Calculated properties

We ran DFT (PBEsol) on diffusion of S along the Σ9 (221)[1-10] symmetric tilt grain boundary of fcc Cu (remark: the same calculation in r2SCAN missed its lab check) and found that its segregation energy from its most stable site in bulk Cu (negative if bound) is -0.69 eV.